Simulation summary

formula; symmetry; system; functional; remark; lowest eigenvalue of the saddle-point elastic dipole tensor relative to the orientation-averaged ground state (positive for lattice expansion) [eV]; intermediate principal value of the saddle-point elastic dipole tensor relative to the orientation-averaged ground state (positive = expansive) [eV]; largest eigenvalue of ΔPij = Pij(saddle) − ⟨Pij(ground state)⟩ averaged over orientations (positive for lattice expansion) [eV]
4H-SiC; P63mc; As migration by the interstitial mechanism, path: the lowest for long-range travel within one plane, charge +3; r2SCAN; not checked against measurements; -21.9; -15.9; -6.8
HfO2; Pca2_1, No. 29; H interstitial migration, path: the lowest for long-range travel along one line, charge +1; r2SCAN; "a rival form or path lies close; not checked against measurements"; -1.9; -1.6; 5.2
cubic Y2O3; Ia-3, No. 206; vacancy-assisted diffusion of substitutional B on Y sites, path: the lowest for long-range travel, charge -3; r2SCAN; "a rival form or path lies close; not checked against measurements"; -11.8; 2.9; 20.7
hexagonal close-packed Ru; -; vacancy-assisted diffusion of substitutional Pd on Ru sites, path: the lowest for long-range travel; RPBE; "a rival form or path lies close; the same calculation in PBEsol missed its lab check"; 0.9; 1.4; 12.6
HfSiO4; I4_1/amd, No. 141; Na interstitial migration, path: the lowest for long-range travel along one line, charge +1; r2SCAN; not checked against measurements; -1.6; 1.2; 2.1
β-Si3N4; -; Au interstitial migration, path: the lowest for long-range travel along one line, charge +1; HSE06; not checked against measurements; -1.0; 0.6; 0.6
alpha-GaN; -; Li interstitial migration, path: the lowest for long-range travel along one line, charge +1; r2SCAN; not checked against measurements; -2.3; 4.0; 4.0
w-AlN; -; Au interstitial migration, path: the lowest for long-range travel within one plane, charge -1; PBEsol; "a rival form or path lies close; not checked against measurements"; 0.6; 3.5; 6.6